CeAg₂As₂ (P-3m1)
functional: PET-OMat-S (machine-learned potential)
volume: 22 Å³/atom

Zn₂AuMn (P4/mmm), (1 1 0) face, film thickness 3.9 Å
functional: DFT (LDA)
remark: doubtful: it includes the strain energy of another functional's geometry
surface energy: 1.9 J/m2

CdSe (P63/mmc), (11-20) surface, 6.1 Å film
functional: PET-OMat-S (machine-learned potential)
surface energy: 0.2 J/m2

Sn2TeS2Se (Cm), sheet, 2 layers
functional: DFT (LDA)
density of states within about 0.2 eV of the Fermi level: 0.155 states/eV per atom

Pt3PdSi4 (Pmc21)
functional: DFT-r2SCAN
density of states within about 0.4 eV of the Fermi level: 0.239 states/eV per atom

Al₆As₅P (Cm), (0 1 0) face, film thickness 18.1 Å
functional: HSE06@PBE
ionization energy: 5.8 eV

Mg4Sn2SiGeN8 (P1)
functional: DFT-PBE
mean electron mass: 0.22 m_e

MoNb (Cmmm), (1 0 0) face, film thickness 4.8 Å
functional: SevenNet-0 (machine-learned potential)
surface energy: 2.9 J/m2

Al2CTe (R3m), neutral Al vacancy (4-fold site), 28-atom cell
functional: DFT (LDA)
remark: doubtful: the moment doesn't fit the electron count, so bands are partly filled on this k-mesh
net spin moment of the cell: 1.204 μB
largest spin moment on one atom: 0.726 μB

rock salt caesium chloride, (0 0 1) face, film thickness 3.4 Å
functional: r2SCAN+D3(BJ)
ionization energy: 5.9 eV
expt.: CsCl (Pm-3m): ionisation energy = 7.71 eV (photoelectric threshold)

Ga₆Te₂SSe₃, isolated sheet
functional: DFT-PBEsol
remark: doubtful
electron affinity: 3.6 eV

Al₂GaSb₃ (P3m1), (11-20) face, film thickness 8.8 Å
functional: PBE0@PBE
electron affinity: 3.5 eV

Sc3In2N5 (I4/mmm)
functional: mBJ
calculated band gap: 1.4 eV

Ti₂ZrC (P6₃/mmc)
functional: PET-OMAD-S (machine-learned potential)
bulk modulus: 115 GPa

CoRh (P-6m2), (11-20) face, film thickness 7.9 Å
functional: vdW-DF-cx
remark: doubtful: it includes the strain energy of another functional's geometry
surface energy: 3.1 J/m2

titanium orthosilicate (I4₁md)
functional: DFT-HSE06
calculated band gap: 3.3 eV